{"formula": "triclinic Hf1 O40 Pd8 Se15", "sg": "P1", "xc": "r2SCAN+rVV10", "bulk modulus B [GPa]": 33}
{"formula": "BiOS", "sg": "I4/mmm", "case": "(101) surface", "xc": "r2SCAN+rVV10", "remark": "about 1.1 eV more on a face of like energy", "semilocal EA [eV]": 3.64, "semilocal ionisation potential IP = E_vac − E_V [eV]": 4.24}
{"formula": "tetragonal Li1 N1 Ni1", "sg": "P4/mmm", "xc": "r2SCAN meta-GGA", "crystallographic density D_x [g/cm^3]": 4.05, "cohesion energy [eV atom⁻¹]": 3.82, "DOS at the Fermi level [per eV per atom]": 0.307}
{"formula": "cubic Co1 N32 Zr31", "sg": "Pm-3m", "xc": "r2SCAN meta-GGA", "remark": "the magnetic order is undecided", "total magnetic moment per atom [μB/atom]": 0.04}